Computed values

## orthorhombic ordered Zr0.25Hf0.75O2 [C222]
PBEsol results
electron band mass: 0.61 m_e

## alpha-NaAlO2, -1% uniaxial deformation along [1-100]
PBE results
electron band mass: 0.39 m_e

## trigonal BaSr2O3 [P-3m1]
r²SCAN results
electron band mass: 0.54 m_e

## cubic Sr2TiPbO6 [Fm-3m]
PBEsol results
electron band mass: 0.38 m_e

## K2SrH2Br2 [P4/mmm], on the lattice of K2CaH2Br2
PBE+D3(BJ) results
electron band mass: 0.73 m_e

## cubic TiO2 [Fm-3m], at the lattice parameters of ZrO2
r²SCAN+rVV10 results
electron band mass: 1.06 m_e
measured: unstrained TiO2 (anatase, I41/amd): electron mass = 1 m_e (smallest effective mass, slightly oxygen-deficient)

## monoclinic CdInS2Cl [P2/m]
PBE results
electron band mass: 0.20 m_e

## monoclinic Sc4InGaN6 [C2/m], under biaxial strain of -3% in the (001) plane
PBE results
remark: doubtful
electron band mass: 0.53 m_e

## CdCuCl4 [I-4]
PBEsol results
remark: doubtful
electron band mass: 3.35 m_e

## trigonal HfSiO4 [P-3m1], 1 GPa
PBE results
electron band mass: 0.79 m_e

## KPb2PCl2 [P-6m2]
r²SCAN results
electron band mass: 0.57 m_e

## rhombohedral GaZnInO4 [R3m], 7.5 GPa
PBE+D3(BJ) results
electron band mass: 0.21 m_e
measured: GaZnInO4 (amorphous) at ambient pressure: electron mass = 0.34 m_e

## monoclinic LiCu4BiO4 [C2]
PBEsol results
electron band mass: 0.94 m_e

## tetragonal Ca2ScVO6 [I4/m], under biaxial strain of +2% in the (001) plane
r²SCAN+rVV10 results
remark: doubtful
electron band mass: 1.02 m_e

## trigonal ordered Ge0.25Si0.75O2 [P3m1]
r²SCAN results
electron band mass: 0.59 m_e

## ScAlN2 [P4/mmm], +4.5% shear strain between [100] and [001]
SCAN results
electron band mass: 0.28 m_e